Computed values

DFT (PBE) predicts that indium gallium antimonide (In4GaSb5) in R3m, no. 160 has a cell volume per atom of 35.2 A^3/atom.
MACE-MPA-0 (machine-learned potential) gives magnesium germanium nitride (MgGeN2) in R3m, no. 160 (under biaxial strain of +0.75% in the (0001) plane) a lowest optical phonon frequency at Γ (imaginary shown as negative) of 150.1 cm⁻¹.
MACE-MPA-0 (machine-learned potential) predicts that double perovskite Ba2ZnOsO6 has a formation energy from the elements of -2.04 eV/atom.
DFT (PBEsol) gives lead germanide (PbGe) in F-43m, no. 216 a mean density of states in a window of roughly ±0.2 eV centred on E_F of 0.165 states/eV per atom and an average Fermi velocity of 8.225 10⁵ m/s.
MACE-MPA-0 (machine-learned potential) gives Cu2GeHfO4 in P-3m1 a lowest optical phonon frequency at Γ (imaginary shown as negative) of -44.28 cm⁻¹.
PET-MAD-S 1.6+D3(BJ) (machine-learned potential) predicts that barium hafnium nitride (BaHfN2) in R3m, no. 160 (under biaxial strain of -1.2% in the (0001) plane) has a strain energy of 3.551 meV per atom and an avg. in-plane stress (+ = tension) of -2.494 GPa.
DFT (r2SCAN) predicts that IrCu intermetallic in Pm-3m, no. 221 (remark: doubtful) has a magnetic moment per atom of 0.47 Bohr magnetons per atom.
DFT (PBE) gives scandium yttrium oxide (ScY3O6) in P-3m1, no. 164 (remark: doubtful) a m_h* (harmonic average over directions) of 2.507 m0.
PET-OMAD-S (machine-learned potential) predicts that HfSiC2 in P63mc, no. 186 has an elastic stiffness constant C44 of 28.76 GPa and a Hill-averaged Poisson ratio of 0.347.
DFT (PBEsol) gives Mg4SnGeSi2N8 in P1, no. 1 (+1% uniaxial strain parallel to [001]) a distance from N to its farthest first-shell neighbor of 2.119 Å and a mean transverse strain ε_trans of -0.334 %.
DFT-LDA predicts that InGaAl2O6 in R3 (R3 order with 62% unlike pairs) (remark: doubtful: it includes the strain energy of another functional's geometry) has a relative energy vs. the R3 ordering with 25% heteroatomic pairs of 7.340 meV per atom.
DFT (PBEsol) gives tantalum niobium nitride (TaNbN2) in P-6m2, no. 187 an a of 2.928 Å, a c lattice constant of 5.727 Å, a ρ of 11.79 g/cm3, a mean distance to the closest neighbouring atom of 2.214 Å, a shortest Ta–X distance (X in the first shell) of 2.213 Å and a distance from Ta to its farthest first-shell neighbor of 2.213 Å.
LAK predicts that scandium aluminum nitride (Sc3Al2N5) in Immm, no. 71 (under biaxial strain of +1% in the (001) plane) has a calculated lowest direct bandgap of 1.736 eV.
DFT (PBE) predicts that tungsten titanium carbide (WTi4C5) in R-3m, no. 166 (under biaxial strain of +3% in the (10-10) plane) has a cell volume per atom of 10.7 A^3/atom.
PBE+D3(BJ) gives MgCd3S2Se2 in Amm2, no. 38 (under biaxial strain of +2.4% in the (010) plane) a m_e* of 0.12 m0.
DFT (PBEsol) predicts that Hg4Se3Te in P3m1, no. 156 (remark: doubtful) has a mean distance to the closest neighbouring atom of 2.682 Å and a c lattice constant of 14.44 Å.